First-principles data

r²SCAN run on rhombohedral ordered In₀.₇₅Ga₀.₂₅Bi (R3̄m), on the lattice of In3GaSb4 finished: average nearest-neighbour interatomic distance = 2.978 Å, ⟨dNN⟩ (Bi site, 6-fold coordination) = 3.004 Å
r²SCAN run on L12 Pt₃Ga (Pm3̄m), +2.25% shear strain between [110] and [001] finished: average nearest-neighbour interatomic distance = 2.743 Å, shortest center-to-vertex distance in the Ga coordination polyhedron = 2.743 Å, longest Ga–X distance (X = first-shell neighbor) = 2.787 Å
r²SCAN run on tetragonal ordered Mg₀.₅Zn₀.₅Ag (P4/mmm) (remark: doubtful: the k-mesh, or the interpolation on it, may be too coarse) finished: average nearest-neighbour interatomic distance = 2.811 Å, length of lattice vector a = 4.267 Å, c-axis lattice parameter = 3.661 Å
r²SCAN run on monoclinic Zr₄Ta₄SiGe₃ (Pm), on the lattice of Zr4Mo4SiGe3 finished: average nearest-neighbour interatomic distance = 2.637 Å, ⟨dNN⟩ (Ta site, 6-fold coordination) = 2.668 Å
r²SCAN run on tetragonal Cd₆LaSc (P4/mmm), +1.6% biaxial strain in the (001) plane, other dimensions held finished: average nearest-neighbour interatomic distance = 3.090 Å, shortest center-to-vertex distance in the La coordination polyhedron = 3.234 Å, longest La–X distance (X = first-shell neighbor) = 3.642 Å
HSE run on HfO2 (Pca21), +3.38% shear strain between [010] and [001] finished: average nearest-neighbour interatomic distance = 2.063 Å, shortest center-to-vertex distance in the Hf coordination polyhedron = 2.023 Å, longest Hf–X distance (X = first-shell neighbor) = 2.266 Å
r²SCAN run on Ti3TaAl2C2 (P3m1), +1.5% biaxial strain in the (10-10) plane, other dimensions held finished: average nearest-neighbour interatomic distance = 2.320 Å, shortest center-to-vertex distance in the Ti coordination polyhedron = 2.107 Å, longest Ti–X distance (X = first-shell neighbor) = 2.131 Å
r²SCAN run on Ag2CuAu2 (I4mm), on the lattice of Ag2CuIn2 finished: average nearest-neighbour interatomic distance = 2.840 Å, average distance from the Au site to its first coordination shell = 3.026 Å
GGA-PBEsol run on Cr8Co (I4/mmm), +2.4% uniaxial strain along [100], other dimensions held finished: average nearest-neighbour interatomic distance = 2.435 Å, shortest center-to-vertex distance in the Cr coordination polyhedron = 2.415 Å, longest Cr–X distance (X = first-shell neighbor) = 2.474 Å
HSE run on stannite Cu₂CdSiTe₄, -4.5% biaxial strain in the (100) plane, other dimensions held finished: average nearest-neighbour interatomic distance = 2.523 Å, shortest center-to-vertex distance in the Cu coordination polyhedron = 2.508 Å, longest Cu–X distance (X = first-shell neighbor) = 2.510 Å
r²SCAN run on hexagonal Zr₅Ta (P6̄2m), on the lattice of Ti5Ta finished: average nearest-neighbour interatomic distance = 2.864 Å, ⟨dNN⟩ (Zr site, 12-fold coordination) = 2.917 Å
HSE run on trigonal TlSnSbBr₆ (P312), -3.6% biaxial strain in the (0001) plane, other dimensions held finished: average nearest-neighbour interatomic distance = 2.863 Å, shortest center-to-vertex distance in the Sb coordination polyhedron = 2.794 Å, longest Sb–X distance (X = first-shell neighbor) = 2.794 Å
GGA-PBEsol run on monoclinic cobalt metaborate (C2/c), spins 90° spiral finished: average nearest-neighbour interatomic distance = 1.543 Å
r²SCAN run on NbVO5 (P4/nmm), +2% uniaxial strain along [001], other dimensions held finished: average nearest-neighbour interatomic distance = 1.726 Å, shortest center-to-vertex distance in the V coordination polyhedron = 1.711 Å, longest V–X distance (X = first-shell neighbor) = 1.711 Å
r²SCAN run on Au2In2Sb (P-3m1), +2% biaxial strain in the (0001) plane, other dimensions held finished: average nearest-neighbour interatomic distance = 2.843 Å, shortest center-to-vertex distance in the Au coordination polyhedron = 2.795 Å
HSE run on tetragonal In₄AsPSb₂ (I4̄), +2.25% shear strain between [001] and [110] finished: average nearest-neighbour interatomic distance = 2.645 Å, shortest center-to-vertex distance in the P coordination polyhedron = 2.571 Å, longest P–X distance (X = first-shell neighbor) = 2.591 Å
r2SCAN+D3(BJ) run on trigonal Hf₂TiS₅Se (P3m1), on the lattice of Hf2SnS5Se finished: average nearest-neighbour interatomic distance = 2.532 Å, ⟨dNN⟩ (Ti site, 6-fold coordination) = 2.480 Å
r²SCAN run on orthorhombic Sn₄SSeTe₂ (Cmmm), on the lattice of Ge4SSeTe2 finished: average nearest-neighbour interatomic distance = 2.856 Å, ⟨dNN⟩ (Sn site, 6-fold coordination) = 2.882 Å
r²SCAN run on trigonal NaIn₂LaP₂ (P3̄m1), on the lattice of NaLi2LaP2 finished: average nearest-neighbour interatomic distance = 2.670 Å, ⟨dNN⟩ (In site, 7-fold coordination) = 2.816 Å
r²SCAN run on NaLiB2C2 (P-6m2), +3% uniaxial strain along [0001], other dimensions held finished: average nearest-neighbour interatomic distance = 1.914 Å, shortest center-to-vertex distance in the Li coordination polyhedron = 2.408 Å, longest Li–X distance (X = first-shell neighbor) = 2.417 Å
r²SCAN run on Ta4V6PbSi (P-3m1), on the lattice of Ta4V6GeSi finished: average nearest-neighbour interatomic distance = 2.564 Å, ⟨dNN⟩ (Pb site, 12-fold coordination) = 2.782 Å
GGA-PBEsol run on orthorhombic Mn₂Fe₅Pt (Imm2), on the lattice of Mn2Fe5Ni finished: average nearest-neighbour interatomic distance = 2.351 Å, ⟨dNN⟩ (Pt site, 12-fold coordination) = 2.471 Å
r²SCAN run on tetragonal platinum monoboride (I4/mmm), +1.8% shear strain between [110] and [001] finished: average nearest-neighbour interatomic distance = 1.935 Å, shortest center-to-vertex distance in the B coordination polyhedron = 1.707 Å, longest B–X distance (X = first-shell neighbor) = 1.707 Å
r2SCAN+D3(BJ) run on rhombohedral Sb₄S₃ (R3̄m), -1.5% biaxial strain in the (0001) plane, other dimensions held finished: average nearest-neighbour interatomic distance = 2.741 Å, shortest center-to-vertex distance in the S coordination polyhedron = 2.660 Å, longest S–X distance (X = first-shell neighbor) = 2.891 Å